Calculated properties

We ran r2SCAN on a Na atom occupying a Ca lattice site in BaCa2MgO8Si2 (P-3) (substitution level 1/6) and found that its total magnetization of the cell is 1 Bohr magnetons and its highest spin moment of any atom is 0.193 Bohr magnetons.
We ran optB88-vdW on a Te atom occupying a P lattice site in a sheet of AlLiP2S6 (substitution level 1/8) and found that its total magnetization of the cell is 1 Bohr magnetons and its highest spin moment of any atom is 0.373 Bohr magnetons.
When an As atom occupying a S lattice site in K2Na2SSe (P4mm) (substitution level 1/4) is calculated with SOGGA, the total magnetization of the cell is 1 Bohr magnetons.
We ran r2SCAN on a neutral vacant Co site (next to 6 Co, 3 Ni and 3 Pd) in Co3Ni2Pd (P-6m2) (supercell size: 54 atoms) (remark: doubtful) and found that its total magnetization of the cell is 66.58 Bohr magnetons.
When a Ca atom occupying a W lattice site in Ba2O5W (Pnma) (substitution level 1/4) is calculated with MS-B86bl, the total magnetization of the cell is 2.003 Bohr magnetons and the highest spin moment of any atom is 0.511 Bohr magnetons.
We ran rVV10 on Se substituting for I (site 3 of 4) in HgI2Cl (P1) (1 in 16) and found that its total magnetization of the cell is 1 Bohr magnetons and its highest spin moment of any atom is 0.391 Bohr magnetons.
We ran LDA on a Co atom occupying a Pt lattice site (site 1 of 3) in BaP3Pt2 (P21/c) (substitution level 1/8) (remark: doubtful) and found that its total magnetization of the cell is 0.465 Bohr magnetons and its highest spin moment of any atom is 0.319 Bohr magnetons.
When Cd substituting for Ga in Ga2Al3N5 (Imm2) (1 in 10) is calculated with LDA (remark: doubtful: the moment doesn't fit the electron count, so bands are partly filled on this k-mesh), the total magnetization of the cell is 0.873 Bohr magnetons and the highest spin moment of any atom is 0.263 Bohr magnetons.
We ran MGGAC on a neutral vacant Ga site in AlGa6InN8 (F-43m) (supercell size: 32 atoms) and found that its total magnetization of the cell is 2.996 Bohr magnetons and its highest spin moment of any atom is 0.514 Bohr magnetons.
We ran PBEsol on a Cr atom occupying a Si lattice site in eulytine (bismuth orthosilicate) (substitution level 1/6) and found that its total magnetization of the cell is 2 Bohr magnetons and its highest spin moment of any atom is 1.708 Bohr magnetons.
When a neutral vacant F site (site 1 of 3) in AgF6Ti (P-1) (supercell size: 32 atoms) is calculated with r2SCAN+D3(BJ)-ATM, the total magnetization of the cell is 3 Bohr magnetons and the highest spin moment of any atom is 0.592 Bohr magnetons.
We ran r2SCAN on a Ga atom occupying a Ge lattice site (site 1 of 2) in Ge2NbO8Y (I-4m2) (substitution level 1/8) and found that its total magnetization of the cell is 0.999 Bohr magnetons and its highest spin moment of any atom is 0.045 Bohr magnetons.